Task: estimate the DFT-PBE result for ordered Sn0.5Si0.5O2 (space group P21) (uniaxial [001] strain of -1.5%).
Answer: energy relative to the unstrained cell 0.346 meV/atom and uniaxial stress, positive in tension -0.386 GPa

Task: estimate the optB86b-vdW result for VTaC2 (space group P4/mmm).
Answer: bulk modulus 317 GPa

Task: estimate the DFT-PBEsol result for ordered PtGe0.25Si0.75 (space group Pm).
Answer: shortest distance from Pt to its first shell of neighbours 2.408 Å and longest distance from Pt to its first shell of neighbours 2.984 Å

Q: What does DFT-PBEsol give for Zn4ZrP2Sb2 (space group P4/mmm) (on the lattice of Zn4ZrP2As2)?
A: The density of states within about 0.2 eV of the Fermi level is 0.241 states/eV per atom.

Task: estimate the DFT (LDA) result for NaCl-type GeSe.
Answer: energy relative to the Pnma structure -16.28 meV/atom, shear modulus (Hill average) 53.95 GPa, Young's modulus (Hill average) 128.8 GPa, Poisson's ratio (Hill average) 0.194, longitudinal speed of sound in a polycrystal 4.872 km/s and transverse speed of sound in a polycrystal 3.001 km/s

Q: What does DFT-PBEsol give for CoZnO2 (space group Cm) (under biaxial strain of -2.25% in the (001) plane)?
A: The density of states within about 0.4 eV of the Fermi level is 0.374 states/eV per atom, the largest spin moment on one atom is 2.229 μB, the energy relative to the unstrained cell is 8.140 meV/atom and the mean in-plane stress, positive in tension is -4.845 GPa.

Task: estimate the DFT (LDA) result for Nb2W2SSe7 (space group P3m1) (at p = 8 GPa).
Answer: volume 17.9 Å³ per atom

Q: What does Tersoff (force field) give for ordered Ge0.625Si0.375 (space group R3m) (uniaxial [0001] strain of +0.75%)?
A: The energy relative to the unstrained cell is 0.590 meV/atom and the uniaxial stress, positive in tension is 1.183 GPa.

Q: What does MACE-MPA-0 (machine-learned potential) give for Ni6SbSe2 (space group I4mm) (remark: without LO-TO splitting)?
A: The highest zone-center phonon is 254 cm⁻¹.

Task: estimate the DFT-r2SCAN result for InGaAl2N4 (space group P1).
Answer: energy relative to the Pmm2 order 0.646 meV/atom

Q: What does SevenNet-l3i5 (machine-learned potential) give for GaAlO3 (space group R32) (R32-ordered, unlike-pair fraction 12%)?
A: The volume is 9.4 Å³ per atom.

Q: What does revPBE give for NbP (space group Fm-3m)?
A: The volume is 16.5 Å³ per atom.

Task: estimate the DFT-PBE result for ordered ScGe0.5Si0.5 (space group Amm2).
Answer: volume 18.7 Å³ per atom

Q: What does DFT-PBE give for a 2D sheet of HgBr2?
A: The electron effective mass is 0.56 electron masses.

Q: What does DFT-PBE give for GaAlNP (space group Cm) (-2% biaxial strain in the (010) plane)?
A: The electron effective mass is 0.16 electron masses.

Task: estimate the HSE06@PBE result for AgGaTe2 (space group I-42d).
Answer: theoretical smallest direct gap 1.101 eV
Measurements on it find a band gap of 1.32 eV (chalcopyrite, 298 K, direct).